Computed values

Within rev-vdW-DF2, Mo(110) with adsorbed CH3CCCCH is found to have a ΔZPE_ads of 0 eV, a Bader charge on the adsorbate (net) of -1.95 e, an adsorption-induced work function shift Δφ for a surface area of 1.12 nm² per adsorbate of -0.43 eV and a maximum harmonic vibrational wavenumber of the adsorbate of 2981 cm⁻¹.